Crystal; Space group; Theory; Volume [Å³ per atom]
ScYPt2; P4/mmm; HSE06 hybrid DFT; 19.4
n = 2 Ruddlesden–Popper Ba3Hf2S7; -; r2SCAN meta-GGA; 26.5